Task: estimate the PBEsol ΔSCF on r2SCAN geometries result for a Hf atom (bonded to 6 O at 1.99 to 2.33 Å and 1 N at 2.42 Å; 2.6 Å into the amorphous HfO2 from the electrode's outer plane) in a stack of amorphous HfO2 film with TiN(001) top and bottom electrodes (remark: atoms' shifts narrowly missed their lab check; one small model of the interface; the stack has a lower, rebuilt form; a final state screened by an electron from the metal, up to 1 eV under the poorly screened one; the oxide's binding energies are probably too high).
Answer: Hf 4f core-level shift relative to the free HfF4 molecule (solid BE from EF, molecular BE from E_vac) -8.05 eV